Task: estimate the DFT (LDA) result for rubidium potassium indium chloride (RbK₂InCl₄) (P2/m, monoclinic) (remark: without LO-TO splitting).
Answer: highest optical phonon frequency at Γ 169 cm^-1

Q: What does EAM (force field) give for the Ta-Mo compound TaMo₅ (Cmmm, orthorhombic) (at 10 GPa) (remark: without LO-TO splitting)?
A: The highest optical phonon frequency at Γ is 289 cm^-1.

Task: estimate the DFT-PBEsol result for Co2RhNi3Mg6 (Immm) (remark: without LO-TO splitting).
Answer: highest optical phonon frequency at Γ 344 cm^-1

Q: What does DFT-r2SCAN give for C1 Ge3 Pb1 Si3 (Amm2, orthorhombic) (+0.75% biaxial strain in the (010) plane) (remark: without LO-TO splitting)?
A: The highest optical phonon frequency at Γ is 607 cm^-1.

Task: estimate the PET-MAD-S 1.6 (machine-learned potential) result for C3 Si1 Ta2 Zr2 (Imm2, orthorhombic) (remark: without LO-TO splitting).
Answer: highest optical phonon frequency at Γ 664 cm^-1

Task: estimate the DFT-HSE06 result for Zn2Cd3SSe4 (Imm2) (+1.5% biaxial strain in the (001) plane) (remark: without LO-TO splitting).
Answer: highest optical phonon frequency at Γ 279 cm^-1

Q: What does PET-OMat-S (machine-learned potential) give for the Pd-Cu-In compound Pd₂CuIn (P4/mmm, tetragonal) (remark: without LO-TO splitting)?
A: The highest optical phonon frequency at Γ is 196 cm^-1.

Q: What does DFT (LDA) give for the Ba-Mg-Ga-Sn compound BaMgGaSn₂ (I-4m2, tetragonal) (remark: without LO-TO splitting)?
A: The highest optical phonon frequency at Γ is 233 cm^-1.

Task: estimate the DFT-HSE06 result for Mg1 S3 Te2 Zn4 (Imm2, orthorhombic) (on the lattice of CdZn4S3Te2) (remark: without LO-TO splitting).
Answer: highest optical phonon frequency at Γ 347 cm^-1

Q: What does MACE-MPA-0 (machine-learned potential) give for InSn (P4/mmm) (at 1 GPa) (remark: doubtful: it relaxed to a cell whose proportions differ from the given one's by over 8%; without LO-TO splitting)?
A: The highest optical phonon frequency at Γ is 108 cm^-1.

Q: What does PET-MAD-S 1.6+D3(BJ) (machine-learned potential) give for Al1 F4 Ga3 Se4 (P3m1, trigonal) (remark: without LO-TO splitting)?
A: The highest optical phonon frequency at Γ is 812 cm^-1.

Q: What does DFT-HSE06 give for K4NiSb2S8 (P-1) (remark: without LO-TO splitting)?
A: The highest optical phonon frequency at Γ is 421 cm^-1.

Task: estimate the DFT-r2SCAN result for As1 I6 In1 Rb2 (R3, rhombohedral) (at 1 GPa) (remark: without LO-TO splitting).
Answer: highest optical phonon frequency at Γ 125 cm^-1

Task: estimate the r2SCAN+D3(BJ)-ATM result for NaRhS2 (P-3m1) (-1% uniaxial strain along [11-20]) (remark: without LO-TO splitting).
Answer: highest optical phonon frequency at Γ 332 cm^-1

Task: estimate the DFT-PBEsol result for the Sr-Zr-Au-Zn compound SrZrAu₂Zn₂ (P-3m1, trigonal) (remark: without LO-TO splitting).
Answer: highest optical phonon frequency at Γ 194 cm^-1

Task: estimate the PET-OMat-S (machine-learned potential) result for Cd3 Hg1 S1 Te3 (Pm, monoclinic) (at 3 GPa) (remark: without LO-TO splitting).
Answer: highest optical phonon frequency at Γ 253 cm^-1